{"compound": "Pd₇Mn", "space_group": "Fm-3m", "system": "(110) slab", "method": "DFT (r2SCAN)", "surface energy γ [J/m^2]": 1.8}
{"compound": "K₃SbS₃ (potassium thioantimonite)", "space_group": "P2₁3", "system": "(110) slab", "method": "r2SCAN+rVV10", "surface energy γ [J/m^2]": 0.3}
{"compound": "NiCo₂V", "space_group": "R-3m", "system": "(02-21) slab", "method": "DFT (PBEsol)", "surface energy γ [J/m^2]": 3.0}
{"compound": "hollandite-type manganese dioxide", "system": "(210) slab", "method": "r2SCAN+U", "surface energy γ [J/m^2]": 1.1}
{"compound": "GaNa₃S₃", "space_group": "P2₁/c", "system": "(10-2) slab", "method": "DFT (r2SCAN)", "surface energy γ [J/m^2]": 0.3}
{"compound": "orthorhombic potassium niobate", "system": "(011) slab", "method": "r2SCAN+rVV10", "remark": "may be polar", "surface energy γ [J/m^2]": 1.0}
{"compound": "Ga₂Ca₃Ge₂SiO₁₂", "space_group": "I4₁/acd", "system": "(110) slab", "method": "DFT (r2SCAN)", "surface energy γ [J/m^2]": 1.4}
{"compound": "HP-bismuth oxide", "space_group": "P31c", "system": "(11-21) slab", "method": "DFT (r2SCAN)", "surface energy γ [J/m^2]": 0.5}
{"compound": "AgMn3Cl8", "space_group": "C2/m", "system": "(10-1) surface", "method": "r2SCAN+rVV10", "surface energy γ [J/m^2]": 0.2}
{"compound": "L12 MnZn3", "space_group": "Pm-3m", "system": "(221) surface", "method": "DFT (r2SCAN)", "surface energy γ [J/m^2]": 1.3}
{"compound": "chalcopyrite CdSnP2", "space_group": "I-42d", "system": "(102) surface", "method": "r2SCAN+rVV10", "surface energy γ [J/m^2]": 0.8}
{"compound": "SnBa₅I₅", "space_group": "C2/m", "system": "(001) slab", "method": "DFT (r2SCAN)", "surface energy γ [J/m^2]": 0.2}
{"compound": "Ni2B", "space_group": "Pnma", "system": "(010) surface, no spin", "method": "DFT (r2SCAN)", "surface energy γ [J/m^2]": 2.5}
{"compound": "Nb5Si4", "space_group": "P41212", "system": "(101) surface", "method": "DFT (r2SCAN)", "surface energy γ [J/m^2]": 1.9}
{"compound": "Sr₂SbH", "space_group": "P4/mmm", "system": "(101) slab", "method": "r2SCAN+rVV10", "surface energy γ [J/m^2]": 0.7}
{"compound": "FeSiB", "space_group": "Cmcm", "system": "(150) slab", "method": "DFT (r2SCAN)", "surface energy γ [J/m^2]": 0.9}